1. isolated slab with 3 metal-atom layers built from bulk ferroelectric Pca21 HfO2 in the (111) orientation, polar axis [001], adsorbed species: OH⁻ (positive face) and H⁺ (negative face), 1 each per 45 Å²: PBEsol on r²SCAN+rVV10 geometries (remark: not checked against measurements; sensitive to the arrangement of H) E_vac at the face with positive polarisation charge referenced to E_vac at the face with negative polarisation charge 0.37 eV
2. isolated slab with 6 metal-atom layers built from bulk ferroelectric Pca21 Hf0.5Zr0.5O2 in the (001) orientation, polar axis along c, alternating Hf and Zr planes, 1 H2O adsorbed on each surface and 1 H⁺ transferred from the positive to the negative surface per 26 Å² cell: LDA on r²SCAN+rVV10 geometries (remark: not checked against measurements; sensitive to the arrangement of H) E_vac at the face with positive polarisation charge referenced to E_vac at the face with negative polarisation charge 1.16 eV